Computed values

r²SCAN with half a core hole gives an O atom (neighbours Zn at 1.89 Å (which has 4 O), Zn at 1.98 Å (5 O), In at 2.13 Å (6 O), In at 2.22 Å (4 O); 3.19 Å from the defect) at an O vacancy (charge 0; the missing O was bonded to 2 In and 2 Zn; nearest metals Zn at 1.5 Å, In at 1.9 Å, In at 2.4 Å, Zn at 2.6 Å and Zn at 3.0 Å) in amorphous In-Zn oxide (In:Zn = 1:3) (1 eV broadening, energy scale calibrated to ZnO's measured peak) (remark: not checked against measurements; a learned potential made the glass; it may ionize in a larger cell; includes a lasting rearrangement of the glass) a cross section at the 1st of 2 maxima in the O K-edge NEXAFS spectrum of 1.13 Mb and a maximum cross-section σ$_{max}$ of O K-edge absorption peak 2 of 2 of 0.47 Mb.

RPBE//rev-vdW-DF2 gives CH2C adsorbed on Si-terminated ZrSi2(021) (axes c < a < b) (remark: the same calculation in rev-vdW-DF2 missed its lab check) an E$_{form}$ using CH$_4$ gas and H$_2$ gas as references of 2.92 eV.

r²SCAN+rVV10 on r²SCAN geometries gives an added gallium atom in amorphous silicon oxycarbide with 9% C and no H (net charge +2, Fermi energy at midgap, cell average over ground-state sites) (remark: not checked against measurements; the glass is a bond-switching model; charge or spin leaves the guest in some cells) a formation energy in the Ga-rich limit (bulk Ga reference) of 3.19 eV and an E$_{sol}$ (ref. free Ga atom) of 0.16 eV.

r²SCAN+rVV10 predicts that the etch step (*O)SiF3 + FNO(g) → *ONO + SiF4(g) (FNO breaking the last Si-O back bond; once the site has reacted with 1 HF) on α-quartz SiO2(0001) with 9.7 F per nm² (1.44 nm² cell) (remark: one edge is a state of the slab's back) has an energy of the highest occupied state of the initial slab, referenced to vacuum of -9.24 eV, an E$_{LUMO}$ − E$_{vac}$ of the slab before reaction of -2.67 eV, a highest occupied energy level of the slab relative to vacuum after the reaction step and removal of any gaseous product of -8.75 eV and a lowest unoccupied energy level of the slab relative to vacuum after the reaction step and removal of any gaseous product of -5.22 eV.

r²SCAN+rVV10 gives layered hexagonal (held flat) GaN with Gd on 50% of the cation sites (stress-free, one quasi-random Ga24Gd24N48 cell) (remark: not checked against measurements) a lattice parameter a of 3.689 angstrom and a unit-cell edge c of 4.942 angstrom.

DFT-r2SCAN predicts that an O atom (bonded to 2 Ga and 1 Zn; 3.70 Å from the defect) at interstitial H (charge -1; as a hydroxyl; nearest metals Ga at 2.5 Å, In at 2.6 Å, Zn at 2.8 Å, In at 3.0 Å and In at 3.1 Å) in low-density amorphous structure of InGaZnO$_4$ at 5.24 grams per cubic centimetre (remark: such values missed their lab check; a learned potential made the glass; metals trap two of the electrons, and in HSE06 such forms are almost never as stable as charge +1) has a nuclear quadrupole coupling constant C_Q of ¹⁷O of 5.08 MHz and an EFG asymmetry parameter η of 0.65.

LAK on r²SCAN geometries predicts that an O atom (bonded to 1 In and 2 Ga; 3.36 Å from the defect) (the higher in coupling of 2 such) at an O vacancy (charge 0; the missing O was bonded to 1 In and 2 Ga; nearest metals Ga at 1.6 Å, Ga at 1.7 Å, In at 2.2 Å, In at 3.3 Å and Ga at 3.5 Å) in amorphous In-Ga-O with In:Ga = 1:2 (remark: such values missed their lab check; a learned potential made the glass) has a nuclear quadrupole coupling constant C_Q of ¹⁷O of 4.60 MHz.

DFT-r2SCAN predicts that N on O's site in amorphous In-Ga-Zn oxide (In:Ga:Zn = 5:1:3) (at an O site originally bonded to Zn at 1.91 Å, Zn at 1.98 Å, In at 2.16 Å, In at 2.23 Å, Fermi level at the conduction band minimum, against ½N2 and ½O2) (remark: a learned potential made the glass; not checked against measurements, and a related check on crystals missed; a single hole may be bound too weakly; one site in one model) has a ΔE$_f$ (charge 0) of 4.68 eV.

ωB97M-V//ωB97X-D3(BJ) gives the initial complex formed between RhCl(CO)$_2$ and N$_2$H$_4$ in the gas phase before protolytic cleavage to Rh(NH$_2$NH)(CO)$_2$ and HCl (multiplicity = 1) (remark: not checked against measurements) an enthalpy relative to the separated reactants at 298 K of -159.8 kJ mol⁻¹.

transition-state theory on rev-vdW-DF2//r²SCAN+rVV10 predicts that the etch step *AlCl2 + *Cl → AlCl3(g) (the Al is an adatom, and takes Cl from the terrace) on RuAl(110) with 6.0 Cl per nm² on its terrace (1.00 nm² cell) (remark: not checked against measurements; its electronic state is in doubt; r2SCAN+rVV10's magnetism here may be an artefact; the products lie above the transition state) has a log10 of the rate coefficient for barrier crossing in s⁻¹ at 25 °C of 10.4, a log10 of the rate coefficient for barrier crossing in s⁻¹ at 250 °C of 11.4 and a log10 of the rate coefficient for barrier crossing in s⁻¹ at 600 °C of 11.9.

ωB97M-V/SMD//B3LYP-D4 predicts that the H$_2$O$_2$ + SiHF$_2$(OH) reaction yielding H$_2$O + SiF$_2$(OH)$_2$ in water (undissociated species, c = 1 mol/L, pure H2O as implicit solvent only) (remark: checked against only a few measurements) has a change in Gibbs energy on reaction at 25 °C of -443.5 kJ mol⁻¹ and an electronic energy of reaction of -459.8 kJ mol⁻¹.

scalar-relativistic r²SCAN gives a two-atom system of uncharged O and Ba in free space (lowest-energy electronic state found) a HOMO energy at 0.5 Å of -3.00 eV, a HOMO energy at 0.6 Å of -3.56 eV, a HOMO energy at 0.7 Å of -3.43 eV, a HOMO energy at 0.8 Å of -3.16 eV, a HOMO energy at 0.9 Å of -2.83 eV and a HOMO energy at 1 Å of -2.84 eV.

CCSD(T)//ωB97X-D3(BJ) predicts that ion-pair production in the gas phase (e + Mo(O)HCl → Mo(O)H⁺ + Cl⁻ + e) (remark: not checked against measurements; some of this molecule's thresholds have a large triples correction) has a minimum energy thermochemically required for the reaction at 0 K of 8.99 eV.

ωB97M-V/SMD//B3LYP-D4 with no outer waters predicts that the aqueous-phase complexation reaction Ti(OH)$_4$(H$_2$O)$_2$ + C$_2$H$_4$O$_2$ ⇌ Ti(C$_2$H$_3$O$_2$)(OH)$_3$(H$_2$O) + 2 H$_2$O (ligand, in any protonation state: acetate) (remark: not checked against measurements, and ωB97M-V/SMD's mean absolute error on binding constants is 8.1 log units) has a log K at 25 °C of 6.1 and a standard Gibbs free energy change for the reaction at 25 °C of -35.0 kJ mol⁻¹.

DFT-r2SCAN predicts that an O atom (bonded to 4 Ga; 3.60 Å from the defect) at an O vacancy holding one H (charge -1; as H on metal; the missing O was bonded to 3 Ga; nearest metals Ga at 1.8 Å, Ga at 2.2 Å, Ga at 2.4 Å, Ga at 2.8 Å and Zn at 3.2 Å) in amorphous In-Ga-Zn oxide (In:Ga:Zn = 1:4:1) (remark: not checked against measurements; a learned potential made the glass; it may ionize in a larger cell; metals trap two of the electrons, and in HSE06 such forms are almost never as stable as charge +1; without the cell's charged background, about 0.2 eV higher per unit of positive charge; with the core hole its sign may differ) has an initial-state ΔBE(O 1s) vs. the O mean in the defect-free film of -0.54 eV and a ΔE$_B$(O 1s, initial state) with respect to the same site in the defect-free cell of -0.20 eV.

HSE06 on r²SCAN+rVV10 geometries predicts that polar o-Hf$_{0.5}$Zr$_{0.5}$O$_2$ with 6.25% of the cations replaced by B and 1.56% of the O sites left vacant as compensation (no applied stress, one quasirandom Hf$_{15}$Zr$_{15}$B$_2$O$_{63}$ supercell, single-domain homogeneous reversal by way of the T phase (P4_2/nmc)) (remark: the tetragonal structure is distorted) has a computed E$_{gap}$ (at the transition state) of 5.65 eV.

PBEsol ΔSCF on r²SCAN geometries gives an O atom (bonded to 1 Al at 1.85 Å and 3 Hf at 2.04 to 2.76 Å; 1.8 Å into the amorphous HfO2 from the electrode's outer plane) in a stack of a-HfO$_2$ between two Ti$_3$AlC(001) contacts (remark: atoms' shifts narrowly missed their lab check; one small model of the interface; the stack's own moments are left out; the shift's zero is unsure by a few tenths of an eV) an O 1s BE shift (reference: mean peak position in amorphous HfO$_2$, 3–5.5 Å from the metal) of -0.52 eV, an O 1s core-level shift in the initial-state approximation with respect to the mean line in the amorphous HfO$_2$ between 3 and 5.5 Å from the metal of -0.15 eV and a final-state part of the O 1s CLS (vs. a-HfO$_2$ mean, 3–5.5 Å from the metal) of -0.37 eV.

r²SCAN+rVV10//rev-vdW-DF2 gives H$_2$ adsorbed on Ir(111) with an O precoverage of 9.7 nm⁻² (lateral cell area: 1.03 nm²) (remark: the same calculation in rev-vdW-DF2 missed its lab check on clean surfaces; the search may have missed a lower arrangement of the layer) a ΔE$_{ads}$ (negative for stable adsorption) of -0.08 eV and a change in adsorption energy relative to the clean surface (positive = weaker binding) of -0.02 eV.

a collision-limit estimate on r²SCAN-D4//PBE0-D3(BJ) with Lindemann falloff predicts that the gas-phase reaction RhH(PF3)4 → Rh(PF3)4 + H (remark: not checked against measurements) has a log10 of the upper limit to the rate constant in s⁻¹ at 300 °C in 100 Pa of N$_2$ of -10.4.

PBEsol (partly with r²SCAN force constants) + T-matrix and Boltzmann transport predicts that the point defect Sc$_\text{In}$ in zinc-blende InAs (F$\bar{4}$3m, #216) (defect conc. 1E20/cm³, charge 0) (remark: the same calculation in r2SCAN missed its lab check; the host's gap nearly or wholly closes in this functional) has a lattice thermal conductivity at room temperature with defect scattering from the mass difference only of 17.6 W/(m K) and a lattice thermal conductivity κ$_L$ at room temperature including only the force-constant perturbation of the defect of 13.2 W/(m K).

HISS predicts that the point defect Rh$_\text{Zr}$ in monoclinic ZrO$_2$ (P2$_1$/c, #14) (total spin moment of 1 μB in the -4 charge state and 0 μB in the -5 charge state, with a metastable structure in the -4 charge state) (remark: one charge is never the lowest (negative U); it has rearranged away from the named sites) has a total mass-weighted distortion ΔQ (-4/-5) of 7.51 amu^½ Å and a ΔR$_{max}$ between charge states -4 and -5 of 0.71 angstrom.

harmonic transition-state theory on RPBE//rev-vdW-DF2 predicts that the dissociation of adsorbed SiHCl$_2$ into adsorbed SiHCl and Cl on W(110) (remark: the saddle is mainly another motion than the bond's breaking) has a log10(k$_1$/s⁻¹), forward step, T = 200 °C of 12.1, a log10(k$_1$/s⁻¹), forward step, T = 300 °C of 12.1, a log10(k$_1$/s⁻¹), forward step, T = 400 °C of 12.2 and a log10 of the reverse rate constant in s⁻¹ at 300 °C, per site at unit coverages of 3.7.

BEEF-vdW on rescaled rev-vdW-DF2 geometries predicts that B in place of one Si atom 0.6 Å below the Co/Si-terminated CoSi(100) surface (remark: the same calculation in rev-vdW-DF2 missed its lab check on pure metals) has a ΔE$_{seg}$ (this site minus the equivalent site at 4.4 Å depth) of 0.11 eV.

ωB97X-D3(BJ) gives gaseous Se(CF3)2⁻ (doublet, anion of: bis(trifluoromethyl)selenium) a Hirshfeld atomic charge of Se of -0.34 e, a least positive Hirshfeld charge on one trifluoromethyl ligand of -0.39 e, a most positive Hirshfeld charge on one trifluoromethyl ligand of -0.27 e, a Hirshfeld spin on Se of 0.40, a lowest Hirshfeld spin population on one trifluoromethyl ligand of 0.03 and a highest Hirshfeld spin population on one trifluoromethyl ligand of 0.58.